Simulation summary

HfO₂-covered Si(001), Si dangling bond (backed by two Si and one O) with P in place of the Si (charge -2; 0.4 Å into the Si from the interface; nearest its centre are P at 0.0 Å, Si at 2.2 Å and Si at 2.2 Å) in a stack by PBEsol on HSE06 geometries (remark: atoms' shifts narrowly missed their lab check; one small model of the interface; includes a wider rearrangement of the stack) => defect-induced Si 2p core-level binding energy shift (initial-state approximation, single atom at 2.2 Å from the defect centre, lower-valued of 2 groups there) -0.20 eV, initial-state Si 2p core-electron binding energy shift (ΔCEBE) induced by the defect on one atom lying 2.2 Å from its centre, the higher in value of 2 classes at that radius -0.14 eV, initial-state O 1s XPS shift produced by the defect at a single atomic site 3.4 Å from its center -1.65 eV, defect-induced O 1s core-level binding energy shift (initial-state approximation, single atom at 3.6 Å from the defect centre, lower-valued of 2 groups there) -0.45 eV, initial-state O 1s core-electron binding energy shift (ΔCEBE) induced by the defect on one atom lying 3.6 Å from its centre, the higher in value of 2 classes at that radius -0.26 eV, defect-induced Si 2p XPS binding energy shift in the initial-state approximation, averaged over the 2 atoms forming the lower-valued of 2 sets located 3.7 Å from the center of the defect -0.51 eV